## WHfV2S8 (#25)
HSE06+D3(BJ) results
DOS near EF (about ±0.4 eV): 0.131 states/eV per atom
spin polarization near the Fermi level: 24.96 %
Hill-averaged shear modulus GH: 36.41 GPa
Young's modulus (Voigt–Reuss–Hill average): 90.58 GPa
highest spin moment of any atom: 0.996 μB
Poisson's ratio νH in the Hill approximation: 0.244

## InCuAu4 (#12), at the lattice parameters of Au4AgIn
DFT-LDA results
DOS near EF (about ±0.2 eV): 0.319 states/eV per atom

## Sn2GeSi9 (P3m1)
SevenNet-l3i5 (machine-learned potential) results
min. optical phonon freq. at Γ (imag. as negative): 37.47 cm⁻¹

## half-Heusler CdLiP
GGA-PBEsol results
remark: without LO-TO splitting
highest phonon wavenumber at q = 0 (without LO–TO splitting): 293 cm⁻¹

## Ag3AlGa2S6 (P31m)
MGGAC results
electron band mass: 0.42 m₀

## CSe (#198)
rev-vdW-DF2 results
remark: without LO-TO splitting
highest phonon wavenumber at q = 0 (without LO–TO splitting): 901 cm⁻¹

## ordered In0.8Ga0.2P0.2As0.8 (#44), -2.4% axial strain in the [010] direction
BEEF-vdW results
remark: without LO-TO splitting
highest phonon wavenumber at q = 0 (without LO–TO splitting): 303 cm⁻¹

## MoW2Nb2Ta (#65)
GGA-PBEsol results
min. optical phonon freq. at Γ (imag. as negative): 62.44 cm⁻¹

## Ag2ScYSr2Se6 (#8)
GGA-PBEsol results
remark: without LO-TO splitting
highest phonon wavenumber at q = 0 (without LO–TO splitting): 238 cm⁻¹

## Cu2MgO4 (I41/amd)
GGA-PBEsol results
computed Eg: 0.42 eV

## LiCa2AgBr6 (R3), +3% uniaxial strain along [1-100]
HSE results
volume: 29.6 A^3/atom

## Ti6Si2As (#189)
PET-OMAD-S (machine-learned potential) results
remark: without LO-TO splitting
highest phonon wavenumber at q = 0 (without LO–TO splitting): 390 cm⁻¹

## CrB-type YGe, +1.2% [010]/[100] shear strain
MS0 results
computed Eg: 0.00 eV
experiment: unstrained YGe (Cmcm): band gap = 0 eV (metallic, no gap)

## Zn7Zr (#225)
HSEsol results
computed Eg: 0.00 eV

## In4Cu2Ni (#166), biaxial ε∥ = +3%, (0001) plane
GGA-PBEsol results
min. optical phonon freq. at Γ (imag. as negative): 65.38 cm⁻¹

## ordered Al2Se1.5S1.5 (#8)
rVV10 results
min. optical phonon freq. at Γ (imag. as negative): 51.52 cm⁻¹

## NbHf2YO8 (#82), at the lattice parameters of ScHf2NbO8
HSE06+BSE results
electron–hole binding energy of the lowest direct excitonic state: 0.713 eV
refractive index at λ = 589 nm from the Bethe–Salpeter equation: 2.270

## SnZr2 (#140)
HISS results
elastic tensor component C33: 242.3 GPa
elastic tensor component C44: 92.16 GPa
Poisson's ratio νH in the Hill approximation: 0.234
vL (polycrystal): 5.490 km/s
polycrystalline transverse sound velocity: 3.235 km/s
Debye temperature from elastic constants: 377.4 K

## ordered In0.5Al0.5P0.75As0.25 (#115), at the lattice parameters of In2Ga2P3As
HSE results
computed lowest direct band-gap energy E_dir: 1.893 eV

## ZnPb2HgS4 (P-42m), on the lattice of ZnCd2HgS4
rSCAN results
computed Eg: 0.56 eV

## TiSiC2 (#160)
WC results
E_form: -0.09 eV atom⁻¹

## Al2GaBN4 (#82), at a pressure of 6 GPa
HSE06+BSE results
refractive index at λ = 589 nm from the Bethe–Salpeter equation: 2.256

## Al3InN3As (#156)
BEEF-vdW results
DOS near EF (about ±0.2 eV): 0.133 states/eV per atom

## Ni2YB2C (#139), biaxial ε∥ = -1.2%, (100) plane
TASK results
DOS near EF (about ±0.2 eV): 0.436 states/eV per atom